Calculated properties

We ran RPBE//r²SCAN+rVV10 on the reaction O-H* + SiH3(NiPr2) → O-SiH3* + HNiPr2 (first ligand exchange) on hydroxylated wurtzite ZnO(0001) surface with a bridging OH density of 5.6 nm⁻² (1.08 nm² surface cell) (remark: not checked against measurements; other bonds change too; the polar slab has an unscreened field) and found that its adsorption energy before reaction (negative if bound) is -0.03 eV. We ran DFT-PBEsol on ScAlGe in Cmcm (r2SCAN structure, axes a < c < b) and found that its ballistic conductance per area (across the (111) plane) is 0.419 ×10¹⁵ S/m². We ran rev-vdW-DF2//r²SCAN+rVV10 on the removal of one surface atom as MoF6(g) on initially bare Mo(100), after adsorbing 10.1 F per nm² (0.79 nm² cell) (remark: not checked against measurements; an upper bound; r2SCAN+rVV10's magnetism here may be an artefact) and found that its removal energy (at the easiest site found, with any ligands taken from the surface) is 8.24 eV. We ran r²SCAN+rVV10 on a freestanding ZrO₂ membrane with (001) faces and 5 cation layers, derived from the centrosymmetric Pbcn polymorph (clean slab, indexed to a 5.0 × 5.6 × 5.2 Å bulk cell) (remark: not checked against measurements; the Pbcn crystal isn't quite a minimum; the k-mesh can miss a band edge) and found that its ionisation energy (face with the higher vacuum level) is 7.63 eV, its ionisation energy (face with the lower vacuum level) is 6.48 eV, its electron affinity (face with the higher vacuum level) is 3.72 eV, its electron affinity (face with the lower vacuum level) is 2.56 eV and its calculated band gap (counting any surface states) is 3.9 eV. When the gas-phase reaction Ru(tmm)(CO)3 → Ru(tmm)(CO)2 + CO (tmm: trimethylenemethane) is calculated with ωB97M(2)//PBE0-D3(BJ) (remark: the same calculation in ωB97M-V missed its lab check), the reaction enthalpy at 298 K is 192.5 kJ/mol. We ran PBE0-D3(BJ)//ωB97X-D3(BJ) on the gas-phase dissociative electron attachment e⁻ + GeMe2Et → GeMe2⁻ + C2H5 (remark: not checked against measurements) and found that its thermochemical threshold energy at 0 K is 1.36 eV. When the reaction Ti(N(CH3)2)2(NH2)* → Ti(N(CH3)2)(NH2)* + N(CH3)2* on N/Ti-terminated TiN(100) is calculated with harmonic transition-state theory on RPBE//rev-vdW-DF2, the log10 of the forward rate constant in s⁻¹ (200 °C) is -3.2, the log10 of the forward rate constant in s⁻¹ (300 °C) is -0.5, the log10 of the forward rate constant in s⁻¹ (400 °C) is 1.4 and the log10 of the backward rate constant in s⁻¹ (300 °C, per site at unit coverages) is 3.9. When 2L-ZrSe₂ (antiparallel, AbC AcB → AbC BaC sliding) (8 GPa pressure applied perpendicular to the layers, first letter is the lowest site, anion sites in capitals) is calculated with rev-vdW-DF2 (remark: not checked against measurements; sensitive to the choice of valence shells), the sliding barrier is 59.91 meV per unit cell, the sliding barrier per area is 4.872 meV/Å² and the peak interlayer shear stress is 1118 MPa. When an In atom (with a share of the trapped electrons; neighbours O at 2.13, 2.13, 2.22, 2.52 and 2.63 Å; nearest metal In at 3.15 Å; 1.77 Å from the defect) at an O vacancy (charge 0; the missing O was bonded to 3 In; nearest metals In at 1.8 Å, In at 1.8 Å, In at 2.1 Å, Ga at 3.6 Å and Zn at 3.7 Å) in amorphous indium gallium zinc oxide with an atomic ratio of In:Ga:Zn = 3:1:2 is calculated with r²SCAN ΔSCF (remark: not checked against measurements; a learned potential made the glass), the core-level In 3d binding-energy shift (relative to its element's mean in the defect-free film) is -0.39 eV. When the gas-phase dissociative electron attachment e⁻ + RhOCl2 → RhCl2⁻ + O is calculated with B2GP-PLYP-D3(BJ)//ωB97X-D3(BJ) (remark: not checked against measurements), the thermochemical threshold energy at 0 K is 0.58 eV. We ran ωB97M-V//ωB97X-D3(BJ) on the gas-phase dissociative ionization e⁻ + GaMe(nPr) → GaMe + nPr⁺ (rearranged) + 2 e⁻ (remark: not checked against measurements) and found that its thermochemical threshold energy at 0 K is 8.26 eV. When the aqueous Ge(OH)₃-OGe(OH)₃ + H₂O₂ reaction (Ge–O cleaved, etchant O–O bond preserved, GeO₂ cluster model) (associative pathway, 3 additional explicit waters, etchant concentration 1 mol/L) is calculated with ωB97M-V/C-PCM//B3LYP-D4 (remark: this method missed its lab check; the change with temperature is unreliable), the log10 of the Eyring rate per bond in s⁻¹ (80 °C, 1 mol/L of etchant) is 3.8.